First-principles data

| crystal | symmetry | system | method | surface energy [J/m2] |
|---|---|---|---|---|
| (100) F₆MgNb surface | C2/m, #12 | outermost layer half a plane of F, subsurface 2 F and MgNb | r²SCAN | 0.3 |
| (010) AuSnZnZr surface | Pmmm, #47 | outermost layer half a plane of AuSn, subsurface ZrZn | r²SCAN | 1.4 |
| ZrCl4 | P2/c | (100) surface, ending in Cl over Cl and Zr | r2SCAN+rVV10 | 0.1 |
| (101) La₂O₂Pt surface | I4/mmm, #139 | outermost layer La, subsurface O | r²SCAN | 0.7 |
| (111) double perovskite La₂MgO₆Pt surface | - | outermost layer O, subsurface 3 O | r²SCAN | 1.6 |
| (010) chromium trioxide surface | Ama2, #40 | outermost layer O, subsurface O | r2SCAN+rVV10 | 0.2 |
| Zr3Al2 | P42/mnm | (101) surface, ending in ZrAl over Zr | r²SCAN | 1.8 |
| (0001) AsCuO₃ surface | R-3, #148 | outermost layer half a plane of As, subsurface 3 O | r²SCAN | 0.3 |
| (110) spinel CdO₄Rh₂ surface | - | outermost layer half a plane of Rh, subsurface O | r²SCAN | 2.0 |
| (100) AlMnO₅Y surface | Pbam, #55 | outermost layer 2 O, subsurface Y | r2SCAN+U | 1.6 |
| (001) CGaN₅Sr₄ surface | P2₁/c, #14 | outermost layer 2 Sr, subsurface N | r²SCAN | 1.0 |
| BaRh2Ge4S6 | Pbca | (001) surface, ending in GeS over Ge | r²SCAN | 0.7 |